DFT results

Formula & Method & Specific resistance [fΩ m²] \\
\hline
a Σ9(221) grain boundary in Mo & LDA (CP2K, unrelaxed, basis: double-ζ polarised, grid ry: 600, mesh ang: 24, reach ang: 12, transmission mesh ang: 130) & 0.89 \\
a Σ13(320) grain boundary in Mo with O for its roomy atom and S for its tight atom & LDA (SIESTA, on a learned potential's structure, single-ζ) & 1.032 \\
a Σ3(111) grain boundary in Ir with B in hole 1, in a 2-fold cell & r2SCAN (CP2K, on a learned potential's structure, mesh ang: 28, transmission mesh ang: 130) & 0.456 \\
C-segregated Σ5(310) boundary in Mo (interstitial position 1) & r2SCAN (CP2K, on a learned potential's structure, transmission mesh ang: 130) & 1.653 \\
a Σ11(113) grain boundary in Cu with its tight atom taken out, in a 2-fold cell & r2SCAN (our DFT code, on a learned potential's structure, transmission mesh ang: 130) & 0.215 \\
Co Σ5(310) GB with interstitial P (site 2) and substitutional C (large-volume site) & r2SCAN (our DFT code, mesh ang: 32, transmission mesh ang: 130) & 1.021 \\
Σ19(331) CSL boundary in Cu with O solute in interstitial void 1 & r2SCAN (our DFT code, on a learned potential's structure) & 0.771 \\
Σ3(111) grain boundary in Cu, second form, with C for its roomy atom and its tight atom taken out, in a 5-fold cell & LDA (SIESTA, on a learned potential's structure, single-ζ) & 0.455 \\
a (11-23) grain boundary in Ru with S in hole 2 and Cl for its tight atom & r2SCAN (CP2K, on a learned potential's structure, mesh ang: 28, transmission mesh ang: 130) & 0.996 \\
Σ3(112) grain boundary of tungsten with solute H in interstice 1 & LDA (CP2K, on a learned potential's structure) & 0.994 \\
ruthenium (10$\bar{1}$2) grain boundary co-doped with oxygen (interstitial site 1), carbon (loose substitutional site) and sulfur (tight substitutional site) & LDA (SIESTA, on a learned potential's structure, single-ζ) & 1.045 \\
Ir Σ11(113) GB in a 2× supercell with co-segregated interstitials P (site 1) and B (sites 2 and 3) & r2SCAN (CP2K, on a learned potential's structure, mesh ang: 28, transmission mesh ang: 130) & 0.785 \\
a (20-21) grain boundary in Ru & LDA (CP2K, unrelaxed, basis: double-ζ polarised, mesh ang: 28, reach ang: 12, transmission mesh ang: 130) & 0.477 \\
Co Σ11(113) grain boundary with B at interstitial site 1 & r2SCAN (our DFT code, mesh ang: 32, transmission mesh ang: 130) & 0.578 \\
Co Σ9(221) GB (2× cell) + S_i (site 1) + F_Co (tight site) & r2SCAN (our DFT code) & 1.081 \\
Ru (11$\bar{2}$3) GB co-doped with S (interstitial positions 1 and 2) and O (small-volume substitutional position) and containing a vacancy at the large-volume site & r2SCAN (CP2K, on a learned potential's structure) & 0.917 \\